Task: estimate the HSE06 (relaxed in HSE06) result for interstitial H in amorphous In-Ga oxide (In:Ga = 3:1) (180-atom sample no. 4, Fermi level at the conduction band minimum, against ½H2) (remark: a learned potential made the glass; not checked against measurements; corrected for the glass's own relaxation).
Answer: ΔEf of the most stable configuration among the sites, q = +1 -1.19 eV

Task: estimate the HSE06 (relaxed in HSE06) result for interstitial H in amorphous In-Ga-Zn oxide (In:Ga:Zn = 2:2:1) (168-atom sample no. 4, Fermi level at the conduction band minimum, against ½H2) (remark: a learned potential made the glass; not checked against measurements).
Answer: formation energy at the energetically preferred site for net charge -1, taking only the hydride form for the -1 state 0.33 eV

Task: estimate the DD-PBE0 result for H interstitial in amorphous In-Ga-Mg-O (In:Ga:Mg = 1:1:1) (simulation cell of 154 atoms, sample ID 1, Fermi level at the conduction band bottom, energies vs. ½H2) (remark: a learned potential made the glass; not checked against measurements; includes a lasting rearrangement of the glass).
Answer: defect formation energy at the lowest-energy site (q = -1, OH beside two trapped electrons) -1.23 eV

Task: estimate the HISS result for H interstitial in amorphous In-Al-Zn-O (In:Al:Zn = 3:1:2) (simulation cell of 154 atoms, sample ID 4, Fermi level at the conduction band bottom, energies vs. ½H2) (remark: a learned potential made the glass; not checked against measurements; includes a lasting rearrangement of the glass).
Answer: defect formation energy at the lowest-energy site (q = -1, OH beside two trapped electrons) -0.42 eV